Computed values

hydrogen adatom on hydrogen-precovered ruthenium (0001) (5.0 × 10¹⁴ preadsorbed atoms/cm²), slab cell with a surface area of 1.59 nm² by r2SCAN+rVV10//rev-vdW-DF2 (remark: the same calculation in rev-vdW-DF2 missed its lab check on clean surfaces) => reaction energy of formation from gaseous H2 -0.68 eV
Ti(N(CH3)2)2(CH3)Cl adsorbed on Al-terminated Al3Ti(110) by optB88-vdW//rev-vdW-DF2 (remark: the same calculation in rev-vdW-DF2 missed its lab check) => formation energy referenced to solid Ti and gas-phase CH4, NH3, HCl and H2 -0.27 eV
interstitial oxygen in amorphous indium gallium zinc oxide (In:Ga:Zn = 1:1:2), peroxide dumbbell when relaxed at charge 0, O–Ga 1.94 Å and O–Zn 1.98/2.24 Å at one end, O–Zn 2.09/2.22 Å at the other, ε_F at CBM, vs. ½O2 by r²SCAN (remark: a learned potential made the glass; not checked against measurements, and a related check on crystals missed; a single hole may be bound too weakly; one site in one model) => formation energy in charge state -1 -0.27 eV
NH2NH on Rh(111) with 9.9 preadsorbed F atoms per nm², slab cell with a surface area of 1.01 nm² by r2SCAN+rVV10//rev-vdW-DF2 (remark: the same calculation in rev-vdW-DF2 missed its lab check on clean surfaces; the slab's lower magnetic state isn't used) => formation energy relative to NH3(g) and H2(g) -0.41 eV, change in adsorbate binding energy from the clean surface (positive = weakened, negative = strengthened) -0.83 eV
interstitial oxygen in amorphous indium gallium zinc oxide (In:Ga:Zn = 4:2:3), Fermi level at the CBM, chemical potential set by ½O2, site forming a peroxide-type O–O dimer in the 0 charge state, one atom with bond lengths of 1.91 Å to Zn and 2.18 Å to In, the other 2.22, 2.28 and 2.31 Å to In by DD-PBE0 (remark: a learned potential made the glass; not checked against measurements, and a related check on crystals missed; one site in one model) => formation energy in charge state 0 1.03 eV, formation energy in charge state -2 -1.88 eV
CHCO adsorbate on Ir(111) by r2SCAN+rVV10//rev-vdW-DF2 (remark: the same calculation in rev-vdW-DF2 missed its lab check) => formation energy relative to CH4(g), H2O(g) and H2(g) 2.55 eV
one added water molecule (whole or as two hydroxyls) in amorphous In-Zn oxide (In:Zn = 1:3), mean over sites beside voids, Fermi level at the conduction band minimum, against water vapour by HSE06 (relaxed in HSE06) (remark: a learned potential made the glass; not checked against measurements, and a related check on crystals missed; without dispersion; the sites that gave a value needn't be typical) => formation energy (charge 0, as a whole molecule) -0.27 eV
NH2NH adsorbate on W(110) by r2SCAN+rVV10//rev-vdW-DF2 (remark: the same calculation in rev-vdW-DF2 missed its lab check) => formation energy relative to NH3(g) and H2(g) -0.58 eV
Mo(CH3C(CH2)(CH3)N)((CH3)3CN) adsorbed on Mo(321) by r2SCAN+rVV10//rev-vdW-DF2 (remark: the same calculation in rev-vdW-DF2 missed its lab check) => formation energy w.r.t. Mo(s) + CH4(g) + NH3(g) + H2(g) 2.27 eV
SiHBr2 adsorbed on Si-terminated tetragonal WSi2(112) by rev-vdW-DF2 (remark: this method missed its lab check; some starts fell apart, so it may be short-lived) => formation energy relative to HBr(g), SiH4(g) and H2(g) -2.70 eV
substitutional N at the O site in low-density amorphous InGaZnO4 (ρ = 4.75 g/cm³), O site with d(O–Ga) = 1.81 Å and d(O–In) = 2.05, 2.21 Å in the defect-free cell, ε_F at CBM, μ = ½E(N2) and ½E(O2) by DD-PBE0 (remark: a learned potential made the glass; not checked against measurements, and a related check on crystals missed; a single hole may be bound too weakly; one site in one model; may include the glass's own relaxation) => formation energy in charge state 0 4.50 eV
cyclo[CH2CH2CHCHCH]/MoSi2(10-11) (hexagonal, Si termination) by r2SCAN+rVV10//rev-vdW-DF2 (remark: the same calculation in rev-vdW-DF2 missed its lab check) => formation energy relative to CH4(g) and H2(g) 4.70 eV